DFT results

Compound & System & Method & Highest Hirshfeld spin population on one ethylmethylamido ligand & sum of Hirshfeld spin populations on O and H of the hydroxo ligand \\
\hline
gaseous Sb(NEtMe)2(OH)⁺ & doublet, cation of: bis(ethylmethylamido)(hydroxo)antimony & ωB97X-D3(BJ) & 0.93 & 0.00 \\